Computed values

Within PBEsol, GaGe in No. 119 is found to have a density of states within about 0.2 eV of the Fermi level of 0.444 states/eV per atom.